Simulation summary

Compound  System  Functional  net Bader charge of the adsorbate [e]  Δφ on adsorption [eV]  Upper end of the adsorbate's harmonic vibrational spectrum [1/cm]
atomic N adsorbed on Ru(0001) precovered with 2.9 tmm per nm²  1.02 nm² cell, tmm: trimethylenemethane  rev-vdW-DF2  -0.88  0.10  569